Computed values

tetragonal GaPtScTi (P4mm); r2SCAN meta-GGA; electronic DOS in a window of about ±0.2 eV centered on the Fermi energy: 0.774 states/eV per atom; average electron speed at the Fermi level: 2.702 10⁵ m/s; direction-averaged ω_p: 3.473 eV; intraband plasma energy for polarisation parallel to the basal plane: 2.832 eV; Drude ħω_p (c-axis component): 4.488 eV; direction-averaged resistivity scaling figure of merit (ρ_0λ): 15.08 10⁻¹⁶ Ω m²
trigonal Nb5Ta4 (P-3m1), at the lattice parameters of Ta4W5; TM; electronic DOS in a window of about ±0.2 eV centered on the Fermi energy: 1.254 states/eV per atom
hexagonal GeHf (P63/mmc), from an initial WZ structure; DFT (PBEsol); electronic DOS in a window of about ±0.2 eV centered on the Fermi energy: 0.161 states/eV per atom; direction-averaged ω_p: 2.173 eV; intraband plasma energy for polarisation parallel to the basal plane: 1.649 eV; Drude ħω_p (c-axis component): 2.954 eV; direction-averaged resistivity scaling figure of merit (ρ_0λ): 59.48 10⁻¹⁶ Ω m²; ab-plane ρ × λ: 91.54 10⁻¹⁶ Ω m²
tetragonal Co4GeMn3 (I4/mmm), +1.6% equibiaxial strain in (100); HISS; electronic DOS in a window of about ±0.2 eV centered on the Fermi energy: 0.278 states/eV per atom; degree of spin polarisation around E_F: -22.57 %; max. atomic spin moment m_s: 4.306 μB
hexagonal C2CdGeTi4 (P-6m2); DFT (PBEsol); electronic DOS in a window of about ±0.2 eV centered on the Fermi energy: 0.441 states/eV per atom; Hill-averaged shear modulus G_H: 91.84 GPa; E_Hill: 227.5 GPa; second-order elastic constant C11: 294.7 GPa; second-order elastic constant C12: 84.85 GPa; second-order elastic constant C13: 70.85 GPa
hexagonal Al2CuRu (P63mc); DFT (PBEsol) (remark: doubtful); electronic DOS in a window of about ±0.2 eV centered on the Fermi energy: 0.449 states/eV per atom
hexagonal Al4MgSr (P6/mmm); r2SCAN+SOC; electronic DOS in a window of about ±0.2 eV centered on the Fermi energy: 0.471 states/eV per atom
Ba3Sr (I4/mmm); HSE03; electronic DOS in a window of about ±0.2 eV centered on the Fermi energy: 1.394 states/eV per atom; average electron speed at the Fermi level: 2.056 10⁵ m/s